CaY2SnO6 in R3, +4.5% biaxial strain in the (10-10) plane
functional: MACE-MPA-0 (machine-learned potential)
remark: without LO-TO splitting
top zone-centre optical mode: 538 cm-1

Al2WO6 in P-31m
functional: PET-OMat-S (machine-learned potential)
remark: without LO-TO splitting
top zone-centre optical mode: 831 cm-1

VNi in P2_1/m
functional: GGA-PBEsol
remark: without LO-TO splitting
top zone-centre optical mode: 305 cm-1

SrCaLa4In2N2 in I4/mmm, +2.4% uniaxial strain along [110]
functional: GGA-PBEsol
remark: without LO-TO splitting
top zone-centre optical mode: 376 cm-1

Cs5HBr3F in Cm
functional: GGA-PBEsol
remark: without LO-TO splitting
top zone-centre optical mode: 513 cm-1

Ir5Tl in Cmmm, on the lattice of Pt5Tl
functional: r²SCAN
remark: without LO-TO splitting
top zone-centre optical mode: 168 cm-1

LiIn2SbTe2 in I-4m2, +1.5% biaxial strain in the (110) plane
functional: PET-OMAD-S (machine-learned potential)
remark: without LO-TO splitting
top zone-centre optical mode: 314 cm-1

Y2LuInO in P4/mmm, at 15 GPa
functional: GGA-PBEsol
remark: without LO-TO splitting
top zone-centre optical mode: 527 cm-1